| crystal | space group | case | theory | result |
|---|---|---|---|---|
| O₈P₂W | P3̄m1 | isolated sheet, 2 monolayers | HSE06 | electron affinity 8.16 eV |
| α-AuTi | - | (100) face, 5.0 Å thick layer | HISS | work function 3.73 eV |
| Mo₂S₇TeTi₂ | P3m1 | neutral Mo-on-Ti antisite defect (6-fold site), 36-atom host supercell | LDA | mean density of states in a window of roughly ±0.4 eV centred on EF 0.426 states/eV per atom; spin polarisation near the Fermi level 4.12 %; largest local magnetic moment (spin contribution) 0.311 μB |
| HfS₂Te₂Zr | C2/m | isolated sheet, 2 monolayers | LDA | calculated band gap Eg 0.00 eV |